Compound, Space group, System, Method, Remark, Result
gas-phase proton-transfer reaction ScCl3 + CH3CH2OH → Sc(CH3CH2O)Cl2 + HCl, -, -, ωB97X-D3(BJ), -, "Sc-O distance (new bond, first product) 1.82 Å; Mayer's bond order for the new scandium-oxygen bond in the first-listed product 1.04; Hirshfeld partial charge on the Sc atom of the first product 0.73 e; length of the newly formed H–Cl bond in the second product 1.28 Å; Mayer bond order (MBO) of the newly formed H–Cl bond in the second product 0.99"
free-standing β-Ga2O3 (100) slab (C2/m phase) with 6 cation layers, -, "indexed on a 12.2 × 3.0 × 5.8 Å cell, 2×1 cell, bare, doped with 1 Sn for Ga and 1 N for O per 35 Å² cell, dopants in the second cation layer", PBEsol on r²SCAN+rVV10 geometries, the same calculation in r2SCAN+rVV10 missed its lab check, segregation energy from the film's middle (negative if favorable) -0.087 eV per Sn
reaction Ru(chd)(CO)3* → Ru(CO)3* + chd* on Al-terminated RuAl(100) precovered with 22.3 Ru per nm², -, "1.61 nm² cell, chd: 1,3-cyclohexadiene", rev-vdW-DF2, "this method missed its lab check on clean surfaces' barriers; the barrier may be too high, as the path starts above the reactants' lowest state; the program warned about an electronic state; the search may have missed a lower arrangement of the layer", ETS relative to the gas-phase reactant -4.91 eV
amorphous In-Ga-Zn-O (In:Ga:Zn = 2:1:3), -, H on metal at an O vacancy holding one H (charge +1), LAK on r²SCAN geometries, "such values missed their lab check, which had only other elements; a learned potential made the glass; some sites include a lasting rearrangement of the glass", mean magnitude of the ²H quadrupolar coupling constant C_Q over 21 sites 0.052 MHz; smallest absolute ²H quadrupole coupling constant C_Q among 21 sites 0.034 MHz; ²H C_Q magnitude (max. of 21 sites) 0.090 MHz; 1σ dispersion in the magnitude of C_Q (e²qQ/h) for ²H over 21 sites 0.014 MHz; ⟨abs(C_Q)⟩ of ²H over 3 sites bonded to 1 Ga and 1 Zn 0.070 MHz; average of abs(C_Q) for hydrogen-2 over the 6 sites where it is bound to 2 In 0.046 MHz
amorphous In-Ga oxide (In:Ga = 1:2), -, "O atom (bonded to 1 In and 2 Ga at 1.87 to 2.17 Å), defect-free, quenched sample 8", LAK on r²SCAN geometries, such values missed their lab check; a learned potential made the glass, oxygen-17 quadrupolar coupling C_Q 3.44 MHz
H-passivated Ge(110), -, "reaction GaCl3(g) + H* → GaCl2* + HCl(g) (exchange with a surface group; the two bonds swap partners) at a surface Ge atom, 1.36 nm² surface cell", r²SCAN+rVV10, -, "zero-point vibrational contribution to the activation energy out of the adsorbed precursor state -0.09 eV; ZPE correction to the transition state energy, referenced to the separated reactants -0.08 eV; ZPE contribution to the adsorption energy of the precursor state before reaction 0.01 eV; ΔZPE of reaction (separated reactants → separated products) -0.03 eV"
amorphous In-Ga-Zn-O (In:Ga:Zn = 3:2:1), -, "O atom (bonded to 2 Ga and 2 Zn; to 2 Ga and 1 Zn without the defect; 2.42 Å from the defect) at interstitial H (charge -1; as H on metal; nearest metals Ga at 1.7 Å, Zn at 1.7 Å, Ga at 2.4 Å, In at 2.9 Å and In at 2.9 Å)", r2SCAN, "such values missed their lab check; a learned potential made the glass; usually not the lowest form at this charge; the sign means little, as η is near 1", oxygen-17 quadrupolar coupling C_Q 3.89 MHz; quadrupole asymmetry parameter η 0.95
HfO2, Pca21, "Zr on Hf's site, charge -1, spin 1/2, about C1 symmetry, nucleus: Hf with 7 O at 2.07 to 2.34 Å, 3.27 Å from the atom with the most spin", HSE06, hardly checked against measurements for such a metal; the electron may be partly the host's own; the isotropic part lacks core polarization, ¹⁷⁷Hf HFC principal value Aii (lowest in magnitude) -10.9 MHz; ¹⁷⁷Hf A-tensor eigenvalue of intermediate magnitude -17.1 MHz; ¹⁷⁷Hf principal hyperfine coupling constant (largest in magnitude) -19.7 MHz
monoclinic gallium sesquioxide, -, "C–vacancy defect pair (C_O–V_O), O sites with 4 Ga ligands, mean bond length 2.01 Å, and 3 Ga ligands, mean bond length 1.87 Å, net spin moment 0 μB when the charge is +2 and 1 μB when it is +1, metastable geometry at charge +1", HSE06, one charge is never the lowest (negative U); one vibration describes it poorly; from an extrapolated curve; such values missed their lab check, dimensionless Huang–Rhys coupling constant S for the defect relaxing in charge state +1 from its charge +2 geometry 70
H interstitial near the nitrided SiO2–4H-SiC(11-20) interface, -, "0.2 Å into the 4H-SiC from interface 1, bonded to 1 N at charge +1, bonded to 1 Si at charge -1", HISS, one site in one model; one charge is only metastable; the same calculation in HSE06 missed its lab check, +1/0 CTL referenced to the 4H-SiC VBM 4.46 eV
interstitial hydrogen in amorphous indium gallium zinc oxide (In:Ga:Zn = 2:3:1), -, "174-atom cell, configuration 3, Fermi energy at the conduction band edge, ½H2 reference", HSE06, "a learned potential made the glass; the activation energy is too high, to judge by measurements", "E_f + Em (lowest formation energy, long-range migration barrier), q = +1 0.48 eV"
ZrSiO4, I41/amd, Mn on Si's site, r2SCAN, -, "local magnetic moment on the Mn atom in charge state +1, within its PAW sphere 1.67 μ_B; local magnetic moment on the Mn atom in charge state 0, within its PAW sphere 2.63 μ_B; local magnetic moment on the Mn atom in charge state -1, within its PAW sphere 3.47 μ_B; local magnetic moment on the Mn atom in charge state -2, within its PAW sphere 4.25 μ_B"
surface reaction Mo(CH2CHCH2)4(ads) → Mo(CH2CHCH2)3(ads) + CH2CHCH2(ads) on NH-covered Mo(110) (9.1 NH per nm²), -, surface cell area 1.75 nm², harmonic transition-state theory on r²SCAN+rVV10//rev-vdW-DF2, "the same calculation in rev-vdW-DF2 missed its lab check on clean surfaces' barriers; the layer has a lower arrangement that the search missed; any barrier to entering the layer is left out; may be too fast, as any rise to the separated fragments isn't counted", "log10 of the reactive sticking coefficient at 300 °C, neglecting site blocking by the layer 0.0"
molybdenum monophosphide, "P-6m2, hexagonal", "Zn diffusion by exchange with a vacancy, substitutional on the Mo site, paired with V_Mo", PBEsol on r²SCAN geometries, the same calculation in r2SCAN missed its lab check; a structure wasn't relaxed in its final electronic state; a saddle isn't fully relaxed, activation energy of diffusion at a fixed vacancy concentration 3.76 eV
Cl_O in a-InGaZnO4 (cooling rate 270 K/ps), -, site-averaged, HSE06 (relaxed in HSE06), "a learned potential made the glass; not checked against measurements; some of its traps are shallow in r2SCAN, and may ionise in a larger cell", (+/−) transition level below the conduction band -0.49 eV
extra O atom at an interstitial site near the amorphous SiO2/amorphous InGaZnO4 interface, -, "4.7 Å from interface 1 on the amorphous InGaZnO4 side, bonds to 1 In, 1 O, 1 Zn in charge state +2 and to 1 Ga, 1 In, 1 Zn in charge state -2", HSE06, one site in one model; not converged with the cell's size; its depth differs with its charge; this method missed its lab check; includes rebonding, "charge transition level above the a-InGaZnO4 VBM for +1 → 0, at the fixed geometry of the initial charge state 3.46 eV; lattice relaxation energy following the vertical +1 → 0 transition 2.19 eV; configuration-coordinate difference ΔQ between the +1 and 0 charge states 19.8 amu^½ Å"
gaseous SbCl3(thf), -, name: trichloro(tetrahydrofuran)antimony, B2GP-PLYP-D3(BJ)//ωB97X-D3(BJ), not checked against measurements, ionisation energy (vertical) 9.79 eV; adiabatic IE 9.01 eV; EA_vert 0.08 eV; adiabatic electron affinity (anion is a weakly bound complex of fragments) 1.64 eV; VDE of the anion (dissociated into weakly bound fragments) 3.66 eV
Hf, P63/mmc, K on Hf's site, PBEsol on r²SCAN geometries, not checked against measurements, heat of solution of K from bulk potassium 3.64 eV
MgZnO2 (Pmc21) with 12.5% of the Mg sites occupied by Ce (2.6×10²¹ cm⁻³), -, "neutral dopants arranged periodically in an ordered alloy, fixed undoped r2SCAN cell, without spin-orbit interaction", LAK on r²SCAN geometries, not checked against measurements, mean energy of the third-lowest majority-spin Ce f level in the conduction band (above the valence band edge) 5.55 eV; bottom of the third-lowest majority-spin Ce f level in the conduction band (above the valence band edge) 4.82 eV; top of the third-lowest majority-spin Ce f level in the conduction band (above the valence band edge) 7.71 eV; filling of the third-lowest majority-spin Ce f level in the conduction band 0.0 %; share on Ce of the third-lowest majority-spin Ce f level in the conduction band 84 %
Si(111) surface with every top-layer atom capped by a single H, -, "recoil ejection of SiH from the surface, kick 50° from the outward normal at a random open azimuth to SiH as a whole, 3 Si-Si bonds to the surface, Si 1.50 Å below the highest atom, 1.15 nm² cell at 0 K, one trajectory at 10.3 eV recoil", r²SCAN molecular dynamics, -, kinetic energy of SiH along the surface normal at t = 9.97 fs 3.72 eV; kinetic energy of SiH along the surface normal at t = 21.55 fs 2.54 eV; kinetic energy of SiH along the surface normal at t = 34.84 fs 1.46 eV; kinetic energy of SiH along the surface normal at t = 53.13 fs 0.95 eV; kinetic energy of SiH along the surface normal at t = 72.89 fs 0.97 eV; kinetic energy of SiH along the surface normal at t = 92.88 fs 0.80 eV
baddeleyite (zirconium(IV) oxide), -, "F–Ge defect pair (F_O–Ge_Zr), charge 0, spin 1/2, on the O site with 3 Zr at a mean 2.09 Å, about C1 symmetry, nucleus: Zr with 7 O at 2.06 to 2.28 Å, 3.74 Å from the atom with the most spin", HSE06, this charge is never the stable one; the isotropic part is numerically unsure by about 3 MHz; the isotropic part lacks core polarization, ⁹¹Zr isotropic hyperfine coupling constant -3.85 MHz
step CHOH* → CH* + OH* on the (131) surface of C54-TiSi2 (a < b < c) with Si/Ti termination, -, -, r²SCAN+rVV10//rev-vdW-DF2, the same calculation in rev-vdW-DF2 missed its lab check, activation barrier relative to the adsorbed reactant 0.25 eV
alpha-quartz silicon(IV) oxide, "P3_221, trigonal", "N–Li defect pair (N_O–Li_i), charge +1, spin 1/2, about C1 symmetry, nucleus: O with 2 Si at 1.59 to 1.62 Å, 2.71 Å from the atom with the most spin", r²SCAN on HSE06 geometries, -, ¹⁷O quadrupolar coupling constant CQ -4.87 MHz; spin-up minus spin-down electron count in the atom's Voronoi cell 0.024 electrons
bare anatase-phase TiO2 (101) substrate, -, "Cl atom (bonded to Si; one of 5 alike) of intact adsorbed Si2Cl6, coverage 0.86 × 10¹⁴ cm⁻²", r²SCAN on r²SCAN+rVV10 geometries, "at best metastable, as a reacted form is lower", Cl Bader charge (ground state) -0.72 e; Bader charge of Cl with the core hole (hole charge included) 0.02 e; Bader electron gain ΔN of the adsorbate in response to core ionization (overestimates the transferred charge) 0.07; initial-state Cl 2p3/2 CLS range over like atoms (max − min) 0.32 eV
3C-carborundum, "F-43m, cubic", "B–C defect pair (B_Si–C_Si), 3C polytype, charge 0, Cs symmetry, local vibrational mode: the 2nd highest of 6, mostly of atoms other than the defect's C and B, in a phonon gap", r2SCAN, "its lab check passed, but had no case like this", change in harmonic wavenumber when the defect's boron-11 atom is replaced by boron-10 1.6 1/cm; ¹²C→¹³C isotope shift of the harmonic frequency for one C atom 1.65 Å from the defect's B -14.7 1/cm
the gas-phase abstraction Nb(CH3)3Cl2 + OH → Nb(CH2)(CH3)2Cl2 + H2O, -, -, PBE0-D3(BJ)//ωB97X-D3(BJ), "the same calculation in ωB97M-V missed its lab check on transition metals' reaction enthalpies; a species has a lower, rearranged form", heat of reaction ΔH at 298 K -87.1 kJ mol⁻¹
"indium gallium oxide (amorphous, 2 In per 1 Ga)", -, "O atom (bonded to 3 In and 1 Ga; 2.61 Å from the defect) at interstitial H (charge -1; as a hydroxyl; nearest metals Ga at 2.5 Å, In at 2.5 Å, In at 2.9 Å, In at 2.9 Å and Ga at 2.9 Å)", LAK on r²SCAN geometries, "such values missed their lab check; a learned potential made the glass; metals trap two of the electrons, and in HSE06 such forms are almost never as stable as charge +1; includes a lasting rearrangement of the glass", oxygen-17 quadrupolar coupling C_Q -2.13 MHz
titanium(III) nitride, "Fm-3m, cubic", "ordered Zr-for-Ti substitution (1 per 8 Ti sites), neutral Ti7ZrN8 cell of symmetry Fm-3m, in tension along [100], other stresses relaxed", r2SCAN, -, volumetric strain at a tensile strain of 15% 10.1 %; volumetric strain at a tensile strain of 17.5% 11.8 %; volumetric strain at a tensile strain of 20% 13.6 %
hafnium zirconate, "Pc, monoclinic", "La–La defect pair (La_Zr–La_Zr), polar orthorhombic phase, Hf and Zr in alternate (001) planes, charge -1, spin 1/2, about C1 symmetry, nucleus: La with 8 O at 2.30 to 2.85 Å, part of the defect, 2.3 Å from the atom with the most spin", r²SCAN on HSE06 geometries, this charge is never the stable one, spin-up minus spin-down electron count in the atom's Voronoi cell 0.035 electrons
Cl loss from adsorbed AlCl3 to give AlCl2* and Cl* on the Al/Ir termination of IrAl(110) after preadsorption of 2.9 CH2CHCH2/nm², -, surface cell area 1.02 nm², RPBE//rev-vdW-DF2, the saddle has no imaginary mode on a rigid slab, activation barrier relative to the adsorbed reactant 0.59 eV; ETS relative to the gas-phase reactant -0.41 eV
Ru(acac)2(CO)2(ads) → Ru(CH3C(O)CHC(CH2)O)(acac)(CO)2(ads) + H(ads) on O-precovered Ru(0001) (7.5 O/nm²), -, "1.59 nm² cell, acac: acetylacetonate", rev-vdW-DF2, -, breaking C-H bond distance at the TS 1.46 Å; modulus of the imaginary harmonic frequency of the transition structure on a rigid slab 830 1/cm; transition-state net Bader charge of the adsorbate -0.57 e; E_ZPE(TS) − E_ZPE(IS) -0.10 eV
amorphous HfO2/amorphous InGaZnO4 heterostructure, -, added Si atom (bonded to 4 O at 1.59 to 1.67 Å; 3.4 Å into the amorphous InGaZnO4 from the interface) at Si on Ga's site with added H (charge +2; 2.6 Å into the amorphous InGaZnO4 from the interface) in a stack, PBEsol ΔSCF on HSE06 geometries, atoms' shifts narrowly missed their lab check; one small model of the interface; includes a wider rearrangement of the stack, Si 2p core level to amorphous InGaZnO4 VBM energy separation (calibrated to one measured peak) 100.76 eV